Tl6ThI10 (thallium thorium iodide) (C2/m) by DFT-r2SCAN -> crystallographic density Dx 5.40 g/cm^3, energy above the convex hull of competing phases 5 meV atom⁻¹, cohesion energy 2.77 eV atom⁻¹
Br2 Cl1 Cs1 Pb1 (Pnma) by r2SCAN+rVV10 -> crystallographic density Dx 4.71 g/cm^3, energy above the convex hull of competing phases 12 meV atom⁻¹, cohesion energy 3.23 eV atom⁻¹
AcAlCl6 (actinium aluminum chloride) (P-4) by r2SCAN+rVV10 -> crystallographic density Dx 2.89 g/cm^3, cohesion energy 4.23 eV atom⁻¹
orthorhombic BiSbSe3 (Pnma) by r2SCAN+rVV10 -> crystallographic density Dx 6.74 g/cm^3, energy above the convex hull of competing phases 5 meV atom⁻¹, cohesion energy 3.05 eV atom⁻¹
NiCoF6 (nickel cobalt fluoride) (R-3) by DFT-r2SCAN -> crystallographic density Dx 4.45 g/cm^3, energy above the convex hull of competing phases 2 meV atom⁻¹, cohesion energy 3.88 eV atom⁻¹
Na2CrCl4 (sodium chromium chloride) (P21/c) by r2SCAN+rVV10 -> crystallographic density Dx 2.60 g/cm^3, energy above the convex hull of competing phases 7 meV atom⁻¹, cohesion energy 3.45 eV atom⁻¹
chalcopyrite CuGaSe2 (I-42d) by DFT-PBE -> crystallographic density Dx 5.34 g/cm^3, energy above the convex hull of competing phases -57 meV atom⁻¹, cohesion energy 3.33 eV atom⁻¹, DOS at the Fermi level 0.00 per eV per atom [expt.: density = 5.56 g/cm³ (chalcopyrite), cohesive energy = 3.456 eV per atom (mass spectrometry)]
VWO4 (I41md) by r2SCAN+U -> crystallographic density Dx 7.57 g/cm^3, DOS at the Fermi level 0.069 per eV per atom
Co5Al4Si2 (cobalt aluminum silicide) (Immm) by DFT-r2SCAN -> crystallographic density Dx 5.95 g/cm^3, cohesion energy 4.77 eV atom⁻¹, DOS at the Fermi level 0.411 per eV per atom
Mn10Fe10B19 (manganese iron boride) (P1) by DFT-r2SCAN -> crystallographic density Dx 6.67 g/cm^3, energy above the convex hull of competing phases 30 meV atom⁻¹, cohesion energy 5.39 eV atom⁻¹, DOS at the Fermi level 0.42 per eV per atom
LiV2F7 (lithium vanadium fluoride) (P-1) by DFT-r2SCAN -> crystallographic density Dx 3.74 g/cm^3, energy above the convex hull of competing phases 68 meV atom⁻¹, cohesion energy 4.91 eV atom⁻¹
CsSnSbSe3 (Cm) by r2SCAN+rVV10 -> crystallographic density Dx 4.86 g/cm^3, cohesion energy 3.21 eV atom⁻¹
BaMgHgAs2 (barium magnesium mercury arsenide) (I-4m2) by DFT-r2SCAN -> crystallographic density Dx 6.53 g/cm^3, energy above the convex hull of competing phases 45 meV atom⁻¹, cohesion energy 2.82 eV atom⁻¹
RbNaFe2O4 (rubidium sodium iron oxide) (P21) by DFT-r2SCAN -> crystallographic density Dx 3.92 g/cm^3, energy above the convex hull of competing phases 22 meV atom⁻¹, cohesion energy 4.58 eV atom⁻¹
rock-salt ScC (Fm-3m) by DFT-r2SCAN -> crystallographic density Dx 3.69 g/cm^3, cohesion energy 6.07 eV atom⁻¹, DOS at the Fermi level 0.68 per eV per atom [expt.: density = 3.59 g/cm³]
Ca1 O4 S1 (Cmce) by DFT-r2SCAN -> crystallographic density Dx 3.02 g/cm^3, energy above the convex hull of competing phases 10 meV atom⁻¹, cohesion energy 5.12 eV atom⁻¹ [expt.: Ca1 O4 S1 (Ca1 O4 S1 II (anhydrite), Cmcm): density = 2.96 g/cm³; Ca1 O4 S1 (Cmcm): cohesive energy = 2887.8 kJ/mol (298.15 K, enthalpy of atomisation at 298 K)]